r2SCAN gives ordered Ge0.25Si0.75 (space group Fmm2, no. 42) a maximum first-shell bond length around germanium of 2.429 angstrom.